| Crystal | Space group | Theory | Remark | Formation energy per atom [eV atom⁻¹] |
|---|---|---|---|---|
| NbS | Fm-3m | HSE06 hybrid DFT | doubtful: it includes the strain energy of another functional's geometry | -0.51 |